DFT results

| Compound | Symmetry | Case | Method | Remark | Result |
|---|---|---|---|---|---|
| monoclinic V2LiNaSe3S | C2/m | - | DFT-PBEsol | - | cell volume per atom 16.8 A^3/atom |
| trigonal MoW4TaN6 | P3m1 | As at the N position (As_{N}) (site 2 of 6), sublattice concentration 1/24 | DFT-r2SCAN | - | ΔE_sub 0.75 eV |
| monoclinic Na2KCsTe2 | C2/m | Pb at the Na position (Pb_{Na}), sublattice concentration 1/8 | DD-r2SCANH | doubtful | computed widest band gap in the vicinity of the Fermi level 2.156 eV |
| trigonal Pd2SrBaP2 | P-3m1 | As at the P position (As_{P}), sublattice concentration 1/8 | DFT-r2SCAN | - | a 4.189 Å; unit-cell edge length c 9.248 Å; ⟨d_NN⟩ (dopant site, 3-fold coordination) 2.506 Å; ΔV_atom/V_atom 0.937 % |
| cubic samarium dihydride | - | (311) face, t_film = 8.2 Å | DFT-PBEsol | - | magnetic moment 1.99 Bohr magnetons per atom |
| tetragonal Al6Ag | I4/mmm | neutral Al vacancy (V_{Al}) (site 3 of 3), Ag-rich environment, 35 atoms per supercell | DFT (LDA) | - | formation enthalpy 0.63 eV |
| B1 gallium nitride | - | Cr at the Ga position (Cr_{Ga}), sublattice concentration 1/27 | r2SCAN+rVV10 | - | ΔE_sub -1.23 eV |
| triclinic Ga3In5P5Sb3 | P1 | Ru at the Ga position (Ru_{Ga}) (site 2 of 3), sublattice concentration 1/6 | DFT-HSE06 | doubtful: it includes the strain energy of another functional's geometry | ΔE_sub 1.74 eV |